Computed values

* HfTi$_{2}$S$_{6}$ [C2/m]: r²SCAN+D3(BJ) (remark: doubtful) mean electron effective mass 0.71 electron masses